Crystal; System; Method; Remark; Surface stress along the cell's 3.04 Å edge (positive if tensile) [N/m]; Surface stress perpendicular to the cell's 3.04 Å edge (positive if tensile) [N/m]; Magnitude of the shear surface stress along the cell's 3.04 Å edge [N/m]
a free-standing (-201) film of 6 cation layers cut from β (C2/m) Ga2O3; indexed on a 12.2 × 3.0 × 5.8 Å cell, bare; r2SCAN+rVV10; not checked against measurements; -2.55; -2.12; 0.01